| formula | space group | method | result |
|---|---|---|---|
| orthorhombic CaGe2O5 | - | DFT-HSE06 | formation enthalpy -2.14 eV per atom |
| monoclinic In2Mg3S6 | C2/m, monoclinic | DFT-r2SCAN | formation enthalpy -1.21 eV per atom |
| tetragonal HgAg2SiTe4 | I-42m, tetragonal | Boltzmann equation in r2SCAN+rVV10 | ratio of coherence conductivity κc to total lattice thermal conductivity κL at room temperature (BTE with the r2SCAN functional) 22.77 %; anisotropy factor κ_lat(max)/κ_lat(min) at room temperature from the BTE with the r2SCAN meta-GGA 1.20; r2SCAN BTE phonon thermal conductivity κph in the direction of poorest heat conduction at room temperature 0.40 W/mK; mean relative phonon linewidth at room temperature (BTE, r2SCAN) 7.14 %; average lattice thermal conductivity at room temperature from the Boltzmann transport equation with r2SCAN 0.45 W/mK |
| hexagonal Cu6La2Ca | P6/mmm, hexagonal | r2SCAN with the coupling to phonons | Sommerfeld constant from r2SCAN with any spin-orbit coupling correction included 18.42 mJ/(mol K²) |